DFT results

r²SCAN+U gives CdCoMn$_2$Ti$_2$O$_8$ (Imm2, #44) a net magnetization of 0.00 μ_B/atom. r²SCAN gives TaB$_6$ (P$\bar{3}$m1, #164) a volumetric mass density of 6.74 g cm⁻³, an energy above the convex hull of competing phases of 97 meV atom⁻¹, a cohesive energy (E$_{coh}$) of 6.69 eV atom⁻¹ and a density of states at the Fermi level of 0.14 per eV per atom. HSE gives TlLa$_2$InO$_6$ (P2$_1$/c, #14) a calculated direct band gap of 2.94 eV and a volumetric mass density of 7.93 g cm⁻³. HSE predicts that Mo$_3$Co$_4$ZnGe$_4$ (I$\bar{4}$2m, #121) has a calculated direct band gap of 1.02 eV. r²SCAN+U predicts that AlMo$_5$O$_9$ (P2/c, #13) has a shear elastic modulus of 73 GPa and an elastic modulus of 195 GPa. r²SCAN+U gives the (20$\bar{2}$1) surface of SrMnO$_2$ (P3m1, #156) (remark: may be polar) a surface energy γ of 0.75 J m⁻². r²SCAN predicts that Ba3La2Sb4 (P21/c) has a volumetric mass density of 5.71 g cm⁻³, an energy above the convex hull of competing phases of 43 meV atom⁻¹ and a cohesive energy (E$_{coh}$) of 4.07 eV atom⁻¹. r²SCAN+U gives ZnCo$_2$MnO$_4$ (I$\bar{4}$2m, #121) a site magnetic moment (max.) of 3.96 μ_B, a saturation magnetisation μ_0M_s of 0.12 T and an E(lowest non-FM order) − E(FM) of -107 meV per magnetic atom. r²SCAN gives In$_2$Ta$_2$O$_5$ (Cmcm, #63) a volumetric mass density of 6.83 g cm⁻³, an energy above the convex hull of competing phases of 117 meV atom⁻¹, a cohesive energy (E$_{coh}$) of 6.17 eV atom⁻¹ and a density of states at the Fermi level of 0.14 per eV per atom. r²SCAN predicts that Y$_4$B$_3$ (Pmmm, #47) has a calculated band gap E$_g$ of 0.00 eV. r²SCAN gives Ba$_2$GeSiP$_4$ (P4$_1$2$_1$2, #92) a heat of formation of -0.82 eV atom⁻¹. r²SCAN gives the (211) surface of FeB-type MnB (Pnma) an E$_{vac}$ − E$_F$ of 4.54 eV.